formula, case, method, remark, result
Hf–Br bond cleavage HfBr* → Hf* + Br* on the Hf/N-terminated (100) face of HfN, -, r2SCAN+rVV10//rev-vdW-DF2, this method puts whole depositions too far uphill, ΔE_rxn (species adsorbed separately) 0.51 eV
Mo(CH2CHCHCH2)3* → Mo(CH2CHCHCH2)2(CH2CHCCH2)* + H* on Mo(110), -, rev-vdW-DF2, this method puts whole depositions too far uphill, ΔE_rxn (species adsorbed separately) -0.17 eV
reaction Ni(CH3CH(CH3)NC(CH3)NC(CH3)CH3)(iPr-amd)* → Ni(iPr-amd)* + CH3CH(CH3)NC(CH3)NC(CH3)CH3* on Al-terminated NiAl(100), "iPr-amd: N,N'-diisopropylacetamidinate", rev-vdW-DF2, this method puts whole depositions too far uphill, ΔE_rxn (species adsorbed separately) -1.29 eV
(110) face of In0.5Ga0.5As with no preadsorbed species, "etch step ClF3(g) → ClF (near the surface, with no covalent bond to it) + F (on 1 As) + F (on 1 In) (ClF3 breaking its Cl-F bond), lateral cell size: 1.46 nm²", r2SCAN+rVV10, not checked against measurements; a lower product lies off this path; the alloy is an ordered stand-in, product energy relative to the separated reactants -4.24 eV
CH2NH2* dissociation to CHNH2* + H* on the (110) face of Al-terminated D0₂₃ (ZrAl3-type) ZrAl3, -, RPBE//rev-vdW-DF2, not checked against measurements, ΔE_rxn (species adsorbed separately) 1.07 eV
otherwise clean InP(110), "reaction H2(g) + Cl* → H* + HCl(g) (exchange with a surface group; the molecule's H atom bonds to the surface group's Cl atom, and the rest of the molecule stays on the surface) at a surface In atom, a neighbouring P bears H, 1.47 nm² cell", rev-vdW-DF2//r2SCAN+rVV10, not checked against measurements, energy of reaction between isolated reactants and isolated products 1.19 eV
"mono-H-terminated Ge(111), one H per top-layer Ge", "etch step (*Ge)2GeI2 + I2(g) → (*Ge)GeI3 + *GeI (I2 breaking the Ge-Ge back bond; once the site has reacted with 1 HI), in-plane supercell area: 1.25 nm2", RPBE//r2SCAN+rVV10, "not checked against measurements; a ligand bridges two atoms, which the equation doesn't show; other bonds change too", reaction energy relative to the separated reactants 0.57 eV
amorphous ZnSnO3, "reaction Sn-O + NH3 → Sn-NH2 + H-O of one molecule with one Sn-O bond, lowest found in a search over such bonds", PBE0-D3(BJ) on r2SCAN+rVV10 geometries, "the same calculation in r2SCAN+rVV10 missed its lab check on reaction energies; a learned potential made the glass; the search is unsure in glasses with a metal; may be too high, as the bonds picked for it gave no value; the attacked bond doesn't fully break; includes a lasting rearrangement of the glass", "energy change on reaction, starting from the free gas and the gas-free glass (negative when favoured) 0.37 eV"